With HSE06+D3(BJ), we obtain for Y4Sb2S3 (P-3m1, trigonal) (at the lattice parameters of Bi4Sb2S3) (remark: without LO-TO splitting) a highest zone-center phonon of 267 cm-1.
Calculations on 2H-YCuO2 with PET-OMAD-S (machine-learned potential) (remark: without LO-TO splitting) yield a highest zone-center phonon of 727 cm-1.
Calculations on KTlPb2Cl6 (R3, rhombohedral) (ε_biax = +3% in the (10-10) plane) with PBEsol (remark: without LO-TO splitting) yield a highest zone-center phonon of 229 cm-1.
Calculations on C9Si (R3m) with PET-OMat-S (machine-learned potential) (remark: without LO-TO splitting) yield a highest zone-center phonon of 1282 cm-1.